Computed values

[mBEEF] HfTi2ZrN4 in P3m1: density of states N(E) averaged over approximately EF ± 0.2 eV = 0.336 states/eV per atom
[r2SCAN+SOC] NbSiSb in P4/nmm: density of states N(E) averaged over approximately EF ± 0.2 eV = 0.157 states/eV per atom